formula, system, functional, remark, negative-ion vertical detachment energy [eV]
gaseous LaCp2, name: bis(cyclopentadienyl)lanthanum, B2GP-PLYP-D3(BJ)//ωB97X-D3(BJ), "not checked against measurements; a ground state's spin is unsure; not a one-electron transition, so may not be a spectrum's first strong band", 0.42